DFT results

According to r2SCAN ΔSCF, amorphous In-Ga-Zn oxide (In:Ga:Zn = 1:3:6) (defect-free, quenched sample 7) (remark: such values missed their lab check; a learned potential made the glass) has a shift of the mean ΔBE (O 1s − In 3d) from its value in crystalline In$_2$O$_3$ of 0.38 eV, a shift in the mean binding-energy separation (O 1s minus Ga 2p) with respect to crystalline β-Ga$_2$O$_3$ of -0.13 eV and a shift of the mean ΔBE (O 1s − Zn 2p) from its value in crystalline ZnO of -0.24 eV.
At the LAK ΔSCF on r2SCAN geometries level, the amorphous oxide of In and Zn in the atomic ratio 1:5 (undefected host, quenched structure no. 3) (remark: such values missed their lab check; a learned potential made the glass) shows a shift of the mean ΔBE (O 1s − In 3d) from its value in crystalline In$_2$O$_3$ of -0.04 eV and a shift of the mean ΔBE (O 1s − Zn 2p) from its value in crystalline ZnO of -0.41 eV.